First-principles data

crystal; theory; remark; ΔE_rxn (species adsorbed separately) [eV]
the reaction CH3NHC* → CH2NHC* + H* on Ru(10-11); r²SCAN+rVV10//rev-vdW-DF2; not checked against measurements; -0.11